First-principles data

Within DFT-r2SCAN, Ru-site Si at the (110) generalized stacking fault, at the energy maximum along the [001] slip path, in ruthenium monoaluminide (RuAl) in Pm-3m, no. 221 (remark: this method probably overstates the magnetism) is found to have a magnetic moment of the silicon atom on the lattice site closest to the fault of 0.00 μB and a m_Si away from the fault (bulk-like site) of 0.00 μB. An ordered monolayer of the alkene C14H28 (C-H* + R-CH=CH2 → C-CH2CH2R*, R = dodecyl) on diamond(111), with one H on each top C atom (5.21 molecules per nm², 2 per cell) was studied in BEEF-vdW on rev-vdW-DF2 geometries (remark: not checked against measurements), where its average reaction energy per adsorbate (uncoated surface and gas as reference, negative = favourable) equals -0.70 eV. Within DFT-r2SCAN, the As-F pair (As on Si's site and F off-centre on a vacant Si site) in NiSi in Pnma (MnP type structure, 96-site supercell, 3.00 Å apart, on lattice sites 2.65 Å apart, sharing no host neighbours, F beside 3 Ni) is found to have a relaxation volume change ΔV<sub>rel</sub> on pairing of -0.5 Å^3, a max. displacement of a matrix atom of 0.16 angstrom, an As Bader charge of -0.11 e, a d<sub>min</sub>(As-Ni) of 2.33 angstrom, an As off-site displacement of 0.11 angstrom and a F Bader charge of -0.74 e. the TiN/o-Hf<sub>0.5</sub>Zr<sub>0.5</sub>O<sub>2</sub>/TiN stack in short circuit ((001)-oriented Pca2_1 film, Ti-terminated (111) electrodes) (8 cation planes thick, ordered alloy, rock-salt TiN strained to fit the film, abrupt single-domain model, polarization counted from cubic fluorite, with Zr in place of all the outermost cations at its top interface, polarized toward the top interface, at the interface that the polarization points toward) was studied in r2SCAN+rVV10 (remark: not checked against measurements; the film reconstructed here), where its 2D density of O(film)···Ti(electrode) close contacts equals 22.7 per nm², its minimum distance between O in the film and Ti in the electrode equals 2.01 angstrom, its average O(film)–Ti(electrode) bond length equals 2.16 angstrom, its 2D density of Zr(film)···Ti(electrode) close contacts equals 24.0 per nm², its minimum distance between Zr in the film and Ti in the electrode equals 2.72 angstrom and its average Zr(film)–Ti(electrode) bond length equals 3.23 angstrom. An O atom (neighbours Zn at 1.98 Å (which has 4 O), Zn at 2.00 Å (5 O), In at 2.21 Å (6 O), In at 2.36 Å (6 O)) in amorphous In-Zn oxide (In:Zn = 1:2) (defect-free, quenched sample 7, 1 eV broadening, energy scale calibrated to ZnO's measured peak) was studied in r2SCAN with half a core hole (remark: not checked against measurements; a learned potential made the glass), where its O K-edge absorption cross section at the 1st of 3 peaks equals 0.85 Mb, its oxygen K-edge photoabsorption cross section at peak 2 of 3 equals 1.31 Mb and its photoabsorption cross-section σ at the 3rd of 3 O K-edge peaks equals 0.42 Mb. Within DFT-HSE06, Si on Hf's site next to Ta on Hf's site in HfO2 in Pca21 (in its lowest form at each charge) (remark: the supercell may bias an open shell's anisotropy; not checked against measurements) is found to have an algebraically smallest eigenvalue of P<sub>ij</sub>, the elastic dipole tensor, in the -2 charge state with E<sub>F</sub> at the valence-band edge (positive if the crystal expands) of 5.0 eV, a middle eigenvalue of the elastic dipole tensor, charge state -2, E<sub>F</sub> at the valence band maximum (positive for lattice expansion) of 6.6 eV and an elastic dipole tensor, max. principal value (q = -2, E<sub>F</sub> at VBM, > 0 for expansion) of 16.0 eV. The reaction Al(CH3COO)2* + F* → Al vacancy + AlF(CH3COO)2(g) at a top Al atom (originally bonded to 6 F) on six-coordinate site of α-AlF<sub>3</sub>(01-12) (surface unit cell of 1.92 nm²) was studied in RPBE//r2SCAN+rVV10 (remark: not checked against measurements; a state may be metastable), where its desorption energy of the volatile etch product equals 3.36 eV. Within HSE06 (relaxed in HSE06) + transition-state theory with r2SCAN prefactors, interstitial F in amorphous Ga2O3 (mean over sites) (remark: a learned potential made the glass; not checked against measurements; a lower hop is often missed; one hop doesn't show how mobile it is) is found to have a log10 k<sub>hop</sub> for F relocating by its lowest-barrier hop, k in s⁻¹, q = -1, 100 °C of -0.5, a log10 k<sub>hop</sub> for F relocating by its lowest-barrier hop, k in s⁻¹, q = -1, 250 °C of 3.4 and a log10 k<sub>hop</sub> for F relocating by its lowest-barrier hop, k in s⁻¹, q = -1, 400 °C of 5.5. Within DFT (LDA), Pca2₁ HfO<sub>2</sub> with Mg on 3.12% and Mo on 3.12% of the cation sites (at zero stress, one Hf<sub>30</sub>MgMoO<sub>64</sub> SQS realization, spatially uniform switching, roles of polar and spacer layers exchanged) (remark: the same calculation in r2SCAN+rVV10 missed its lab check; another path to the same state is lower; real films switch at far lower fields) is found to have an intrinsic coercive field from max. dE/dP along the path, forward switching of 17.2 MV/cm and an intrinsic coercive field from max. dE/dP along the path, backward switching of 17.6 MV/cm. Interstitial Au in 4H-SiC in P63mc (4H polytype, charge +1, on the Si site with 4 C at 1.89 to 1.90 Å) was studied in DFT-r2SCAN (remark: such values missed their lab check; the frozen core may make Si's shifts 10 to 20% too large), where its ΔE<sub>B</sub>(Si 2p) w.r.t. perfect bulk (initial-state approx., 1 atom, 1.1 Å from defect center) equals 1.96 eV, its average initial-state Si 2p core-level shift (CLS, binding-energy scale) from pristine bulk for 3 atoms in the shell 2.8 Å from the defect center, lower in value of the shell's 2 environments equals 0.89 eV, its initial-state ΔE<sub>B</sub>(Si 2p) w.r.t. perfect crystal (one atom at r = 2.8 Å from defect center, higher-valued of 2 site types at this r) equals 0.93 eV, its average initial-state Si 2p core-level shift (CLS, binding-energy scale) from pristine bulk for 2 atoms in the shell 3.7 Å from the defect center, lower in value of the shell's 2 environments equals -0.10 eV, its initial-state ΔE<sub>B</sub>(Si 2p) w.r.t. perfect crystal (one atom at r = 3.7 Å from defect center, higher-valued of 2 site types at this r) equals 1.11 eV and its ΔE<sub>B</sub>(Si 2p) w.r.t. perfect bulk (initial-state approx., 1 atom, 3.9 Å from defect center) equals -0.06 eV. Rh(PF<sub>3</sub>)* decomposition to Rh* + PF<sub>3</sub>* on Rh(111) in the presence of 6.0 preadsorbed P per nm² (1.01 nm² surface supercell) was studied in rev-vdW-DF2 (remark: this method missed its lab check on clean surfaces' barriers; the barrier may be too high, as the path starts above the reactants' lowest state), where its barrier height from the adsorbed reactant to the transition state equals 0.84 eV. A Zn atom (neighbours O at 1.89, 1.94, 1.97 and 2.09 Å; nearest metal Zn at 2.90 Å; 3.49 Å from the defect) at an O vacancy (charge +2; the missing O was bonded to 1 Ga and 3 Zn; nearest metals Ga at 2.1 Å, Zn at 2.7 Å, Zn at 2.8 Å, Zn at 2.9 Å and Ga at 3.2 Å) in amorphous oxide of Ga and Zn in the atomic ratio 1:1 was studied in LAK on r2SCAN geometries (remark: such values missed their lab check; a learned potential made the glass; includes a lasting rearrangement of the glass), where its ⁶⁷Zn NQCC (C_Q) equals 16.6 MHz and its quadrupole asymmetry parameter η equals 0.16.